Calculated properties

Calculations on TiO2 (anatase, 8 f.u.) with Y on 2 of the Ti sites and 2 H in interstitial positions (stress-free P1 structure, lowest-energy arrangement identified) with r2SCAN+rVV10 (remark: not checked against measurements; the anatase cell is partly reconstructed) yield a min. lattice const. of 3.597 angstrom, a second-longest lattice constant of 3.805 angstrom, a maximum cell edge length, max(a, b, c) of 10.919 angstrom, a volume per formula unit of 36.84 Å^3 and a max. displacement from ideal site of 1.45 angstrom. With r2SCAN+rVV10, we obtain for a brookite TiO2 supercell of 16 formula units with 2 Ti replaced by Nd and 1 O removed (stress-free P1 structure, lowest-energy arrangement identified) (remark: not checked against measurements; the brookite cell is partly reconstructed; the brookite cell's phonons weren't tested) a min. lattice const. of 5.176 angstrom, a second-longest lattice constant of 5.463 angstrom, a maximum cell edge length, max(a, b, c) of 9.488 angstrom, a volume per formula unit of 33.53 Å^3 and a max. displacement from ideal site of 0.81 angstrom. With r2SCAN+rVV10, we obtain for anatase TiO2 with 2 Zn for Ti and 2 O vacancies in 8 formula units (lowest arrangement found, stress-free, space group P21) (remark: not checked against measurements; the anatase cell is probably only metastable; the anatase cell is partly reconstructed) a min. lattice const. of 3.384 angstrom, a second-longest lattice constant of 3.845 angstrom, a maximum cell edge length, max(a, b, c) of 10.242 angstrom, a volume per formula unit of 33.31 Å^3 and a max. displacement from ideal site of 1.26 angstrom. With r2SCAN+rVV10, we obtain for lanthanum- and fluorine-doped TiO2 anatase (1 La in place of titanium and 1 F in place of oxygen in 16 formula units) (configuration: lowest-energy found, stress: none, space group: Pm) (remark: not checked against measurements) a min. lattice const. of 3.784 angstrom, a second-longest lattice constant of 3.786 angstrom, a maximum cell edge length, max(a, b, c) of 9.996 angstrom, a volume per formula unit of 35.80 Å^3 and a max. displacement from ideal site of 0.76 angstrom.